{"compound": "tetragonal MoWN2", "space_group": "P4/mmm", "method": "DFT-r2SCAN", "D(E) averaged from about 0.2 eV below to about 0.2 eV above EF [states/eV per atom]": 0.652, "average vF [10⁵ m/s]": 5.739}
{"compound": "monoclinic Sr2RuSnO6", "space_group": "C2/m", "system": "-1% equibiaxial strain in (100)", "method": "DFT-PBE", "net spin moment [Bohr magnetons per atom]": 0.20}